DFT results

According to HSE12s+SOC, monoclinic LaNi₃ZnAl (space group P2/m) has a cell volume per atom of 16 Å^3/atom.
According to DFT (r2SCAN), Mo4CoSi (space group I422) has a phonon-limited in-plane resistivity ρ_ab at 300 K of 89.79 μΩ·cm, a phonon-limited electrical resistivity ρ_c at 300 K of 102.4 μΩ·cm, a λ_ep of 0.712 and an electronic MFP λ_e (T = 300 K) of 1.718 nm.
According to DFT (PBEsol), monoclinic ordered Ge₀.₆₂₅Si₀.₃₇₅ (space group Cm) (ε_biax = +2% in the (010) plane, all other strains zero) (remark: without LO-TO splitting) has a maximum zone-center phonon frequency (no LO-TO splitting) of 387 cm⁻¹.
At the OFR2 level, tetragonal ordered BeSe₀.₅Te₀.₅ (space group I-42d) (under biaxial strain of +2.25% in the (100) plane) shows a calculated lowest direct bandgap of 2.456 eV.
According to r2SCAN+D3(BJ), tetragonal ordered Hg₀.₆Zn₀.₄Te (space group I-4m2) (-2.4% uniaxial deformation along [001]) has a strain energy per atom of 1.614 meV per atom and a uniaxial stress σ (positive in tension) of -0.649 GPa.
At the hybrid DFT (HSE06) level, tetragonal LiAgB₂Se₄ (space group I-4) shows a lowest zone-centre optic mode frequency (negative when imaginary) of 59.58 cm⁻¹.
At the SevenNet-0 (machine-learned potential) level, BaAg2SnTe4 (space group I222) shows a Hill shear modulus of 8.17 GPa, a modulus of elasticity (Hill average) of 21.95 GPa, a Hill-averaged Poisson ratio of 0.344, a polycrystalline longitudinal sound velocity of 2.414 km/s, a shear sound speed (polycrystalline) of 1.176 km/s and a θ_D from elastic constants of 120.8 K.
According to HSE06+BSE, RbLiZnO2 (space group P3m1) has a refractive index n at 589 nm with electron-hole interaction of 2.028.
At the DFT (PBEsol) level, trigonal Cd₂B (space group P-3m1) shows a ΔH_f of 0.3 eV per atom.
According to vdW-DF-C09, CdZn2STe2 (space group I-4m2) (-1.5% uniaxial strain along [001]) (remark: without LO-TO splitting) has a maximum zone-center phonon frequency (no LO-TO splitting) of 269 cm⁻¹.
At the PET-MAD-S 1.6 (machine-learned potential) level, monoclinic ordered Hg₀.₅Zn₀.₅SnTe₂ (space group C2/m) shows a lowest zone-centre optic mode frequency (negative when imaginary) of 11.79 cm⁻¹.
At the BEEF-vdW level, monoclinic Zr₂Te₃SeCl₄ (space group Cm) shows a cell volume per atom of 30 Å^3/atom.
According to r2SCAN+rVV10, monoclinic PdB₂O₄ (space group C2/c) has a ΔH_f of -1.9 eV per atom.
At the DFT (r2SCAN) level, hexagonal ZrNi₂Zn₃ (space group P6/mmm) shows an average DOS within approximately ±0.2 eV of the Fermi level of 0.627 states/eV per atom.
At the DFT (r2SCAN) level, monoclinic Cs₂ScAlTe₄ (space group C2) (ε_biax = +3% in the (001) plane, all other strains zero) shows an average distance from each atom to its closest neighbor of 3.016 Å, a minimum first-shell coordination distance d_min of Te of 2.643 Å and a first-shell Te bond distance (max.) of 2.781 Å.
At the r2SCAN+rVV10 level, monoclinic SrPbCdO₂ICl (space group Cm) (fixed CaPbCdO₂ICl cell) shows a calculated band-gap energy of 3.3 eV.
According to HSE06+D3, trigonal Cd₂Ga₂S₅ (space group P-3m1) (fixed Mg₂Ga₂S₅ cell) has a lowest zone-centre optic mode frequency (negative when imaginary) of 41.39 cm⁻¹.
According to PET-OMat-S (machine-learned potential), orthorhombic TiAgZnAl (space group Pmmm) has a ΔH_f of -0.2 eV per atom.
At the hybrid DFT (HSE06) level, tetragonal NbPt (space group P4/mmm) (remark: doubtful: it includes the strain energy of another functional's geometry) shows a ΔH_f of -0.8 eV per atom.
At the DFT (PBEsol) level, cubic VIr (space group Pm-3m) shows a ΔH_f of -0.2 eV per atom.
At the DFT (r2SCAN) level, monoclinic ordered Cd₀.₇₅Hg₀.₂₅Se₀.₅S₀.₂₅Te₀.₂₅ (space group Cm) shows an electron effective mass m* of 0.07 m_e.
According to DFT (r2SCAN), monoclinic ordered Cs₁.₅Rb₀.₅CuP (space group Pm) (under biaxial strain of -2.4% in the (100) plane) has a cell volume per atom of 32 Å^3/atom.
At the Hartree-Fock level, In4AlSb5 (space group I-4m2) shows a calculated band-gap energy of 5.7 eV.
According to PET-OMat-S (machine-learned potential), monoclinic Cu₂CoSiS₄ (space group Pc) (remark: not the ground state) has a Hill shear modulus of 32.49 GPa, a modulus of elasticity (Hill average) of 85.48 GPa, a Hill-averaged Poisson ratio of 0.315, a polycrystalline longitudinal sound velocity of 5.510 km/s, a shear sound speed (polycrystalline) of 2.862 km/s and a θ_D from elastic constants of 364.4 K.